Calculated properties

[DFT (PBEsol)] SnTi6Sb2, (10-10) surface slab, ca. 12 Å thick, in the ordered crystal's own setting, outermost Ti sites occupied by Hf: average distance from each atom to its closest neighbor = 2.741 Å, distance between the outermost atomic planes = 10.90 Å, distance from a substituted site to the nearest host atom in the film = 2.904 Å
[DFT (r2SCAN)] monoclinic In2ZnAg4(100) surface (space group C2/m), 11.9 Å thick film: average distance from each atom to its closest neighbor = 2.744 Å, z_max − z_min of the slab's atomic positions = 10.14 Å, separation of the closest pair of atoms = 2.618 Å
[DFT (r2SCAN)] cubic Ga2PdRu(110) surface (space group Fm-3m), 4.3 Å thick film: average distance from each atom to its closest neighbor = 2.589 Å, z_max − z_min of the slab's atomic positions = 2.358 Å, separation of the closest pair of atoms = 2.549 Å
[DFT (r2SCAN)] trigonal BaSrZn2SiSn(11-20) surface (space group P3m1), 8.9 Å thick film: average distance from each atom to its closest neighbor = 2.731 Å, z_max − z_min of the slab's atomic positions = 7.382 Å, separation of the closest pair of atoms = 2.375 Å
[DFT (r2SCAN)] Sn2Ge3C (space group Imm2), (100) surface, 5.8 Å film: average distance from each atom to its closest neighbor = 2.197 Å, z_max − z_min of the slab's atomic positions = 4.508 Å, separation of the closest pair of atoms = 1.920 Å
[DFT (PBEsol)] tetragonal CoRh(100) surface (space group I41/amd), 5.4 Å thick film: average distance from each atom to its closest neighbor = 2.538 Å, z_max − z_min of the slab's atomic positions = 3.609 Å, separation of the closest pair of atoms = 2.520 Å
[DFT (r2SCAN)] tetragonal ZnNaAsO4(100) surface (space group I-4), 7.7 Å thick film: average distance from each atom to its closest neighbor = 1.809 Å, z_max − z_min of the slab's atomic positions = 7.168 Å, separation of the closest pair of atoms = 1.648 Å
[DFT (r2SCAN)] tetragonal InPdTiZr(110) surface (space group P4mm), 6.4 Å thick film: average distance from each atom to its closest neighbor = 2.758 Å, z_max − z_min of the slab's atomic positions = 4.692 Å, separation of the closest pair of atoms = 2.565 Å
[DFT (r2SCAN)] Ti2In2N (space group R-3m), (10-11) surface, 10.8 Å film: average distance from each atom to its closest neighbor = 2.398 Å, z_max − z_min of the slab's atomic positions = 10.28 Å, separation of the closest pair of atoms = 1.999 Å
[HSE06+D3] monoclinic Ti2Hf3Se10 (space group C2/m), 2D sheet, 1-layer: average distance from each atom to its closest neighbor = 2.593 Å, distance between the outermost atomic planes = 3.173 Å, length of lattice vector a = 3.674 Å, b-axis lattice constant = 31.68 Å
[DFT (PBEsol)] Zn2ZrMg, (110) surface slab, ~9 Å thick, outermost Mg replaced by Li: average distance from each atom to its closest neighbor = 2.758 Å, distance between the outermost atomic planes = 7.061 Å, distance from a substituted site to the nearest host atom in the film = 2.836 Å
[hybrid DFT (HSE06)] Zn3S2Te (space group P3m1), (11-20) surface, 4.0 Å film: average distance from each atom to its closest neighbor = 2.316 Å, z_max − z_min of the slab's atomic positions = 2.951 Å, separation of the closest pair of atoms = 2.257 Å
[DFT (r2SCAN)] tetragonal CuAuPtTi(100) surface (space group I-4m2), 9.7 Å thick film: average distance from each atom to its closest neighbor = 2.669 Å, z_max − z_min of the slab's atomic positions = 8.066 Å, separation of the closest pair of atoms = 2.569 Å
[DFT (r2SCAN)] cubic AlCu2Pt(110) surface (space group F-43m), 8.4 Å thick film: average distance from each atom to its closest neighbor = 2.524 Å, z_max − z_min of the slab's atomic positions = 6.406 Å, separation of the closest pair of atoms = 2.508 Å
[DFT (r2SCAN)] monoclinic Y6N5F(010) surface (space group C2/m), 5.2 Å thick film: average distance from each atom to its closest neighbor = 2.392 Å, z_max − z_min of the slab's atomic positions = 3.627 Å, separation of the closest pair of atoms = 2.335 Å
[DFT (r2SCAN)] tetragonal Ga3IrCa(100) surface (space group I4mm), 6.3 Å thick film: average distance from each atom to its closest neighbor = 2.587 Å, z_max − z_min of the slab's atomic positions = 4.554 Å, separation of the closest pair of atoms = 2.414 Å
[hybrid DFT (HSE06)] rhombohedral ZnCd3STe3(11-20) surface (space group R3m), 6.6 Å thick film: average distance from each atom to its closest neighbor = 2.618 Å, z_max − z_min of the slab's atomic positions = 5.023 Å, separation of the closest pair of atoms = 2.467 Å
[hybrid DFT (HSE06)] cubic PdFr2Br6(111) surface (space group Fm-3m), 6.2 Å thick film: average distance from each atom to its closest neighbor = 2.773 Å, z_max − z_min of the slab's atomic positions = 2.872 Å, separation of the closest pair of atoms = 2.477 Å
[DFT (r2SCAN)] tetragonal AuVNb2(110) surface (space group P4/mmm), 9.1 Å thick film: average distance from each atom to its closest neighbor = 2.626 Å, z_max − z_min of the slab's atomic positions = 6.922 Å, separation of the closest pair of atoms = 2.511 Å
[DFT (r2SCAN)] monoclinic La4Br5Cl(010) surface (space group C2/m), 4.0 Å thick film: average distance from each atom to its closest neighbor = 2.910 Å, z_max − z_min of the slab's atomic positions = 2.812 Å, separation of the closest pair of atoms = 2.832 Å
[hybrid DFT (HSE06)] orthorhombic Ba4P2O(110) surface (space group Cmce), 9.7 Å thick film: average distance from each atom to its closest neighbor = 2.783 Å, z_max − z_min of the slab's atomic positions = 9.036 Å, separation of the closest pair of atoms = 2.513 Å
[DFT (PBEsol)] tetragonal Ir5Ru4V4(100) surface (space group I4/m), 14.5 Å thick film: average distance from each atom to its closest neighbor = 2.543 Å, z_max − z_min of the slab's atomic positions = 13.77 Å, separation of the closest pair of atoms = 2.417 Å
[DFT (r2SCAN)] Cr4SnS8 (space group F-43m), (110) surface, 10.6 Å film: average distance from each atom to its closest neighbor = 2.332 Å, z_max − z_min of the slab's atomic positions = 10.48 Å, separation of the closest pair of atoms = 2.209 Å
[DFT (r2SCAN)] tetragonal VZr3HfN5(110) surface (space group I4mm), 4.5 Å thick film (remark: not the ground state): average distance from each atom to its closest neighbor = 2.153 Å, z_max − z_min of the slab's atomic positions = 2.418 Å, separation of the closest pair of atoms = 2.071 Å
[hybrid DFT (HSE06)] rhombohedral Bi2CdK4(11-20) surface (space group R-3m), 6.1 Å thick film: average distance from each atom to its closest neighbor = 3.180 Å, z_max − z_min of the slab's atomic positions = 3.323 Å, separation of the closest pair of atoms = 2.739 Å
[DFT (r2SCAN)] tetragonal Ru3Ta5(110) surface (space group P4/mmm), 6.7 Å thick film: average distance from each atom to its closest neighbor = 2.656 Å, z_max − z_min of the slab's atomic positions = 4.649 Å, separation of the closest pair of atoms = 2.586 Å
[DFT (r2SCAN)] tetragonal V3Ti(100) surface (space group P4/nmm), 8.9 Å thick film: average distance from each atom to its closest neighbor = 2.526 Å, z_max − z_min of the slab's atomic positions = 7.483 Å, separation of the closest pair of atoms = 2.394 Å
[DFT (PBEsol)] cubic USb(110) surface (space group Pm-3m), 15.6 Å thick film: average distance from each atom to its closest neighbor = 3.133 Å, z_max − z_min of the slab's atomic positions = 13.40 Å, separation of the closest pair of atoms = 3.050 Å
[DFT (r2SCAN)] tetragonal CoCaSb2(100) surface (space group P4/nmm), 8.5 Å thick film: average distance from each atom to its closest neighbor = 2.713 Å, z_max − z_min of the slab's atomic positions = 7.120 Å, separation of the closest pair of atoms = 2.458 Å
[DFT (r2SCAN)] monoclinic SnCd3K2P4(010) surface (space group Cm), 4.3 Å thick film: average distance from each atom to its closest neighbor = 2.595 Å, z_max − z_min of the slab's atomic positions = 5.300 Å, separation of the closest pair of atoms = 2.398 Å
[DFT (PBEsol)] orthorhombic Sc4O(110) surface (space group Cmce), 11.2 Å thick film: average distance from each atom to its closest neighbor = 2.167 Å, z_max − z_min of the slab's atomic positions = 9.910 Å, separation of the closest pair of atoms = 2.046 Å
[HSE06+D3] trigonal TeP2O6F2 (space group P-3), 2D sheet, 1-layer: average distance from each atom to its closest neighbor = 1.575 Å, distance between the outermost atomic planes = 6.412 Å, length of lattice vector a = 5.165 Å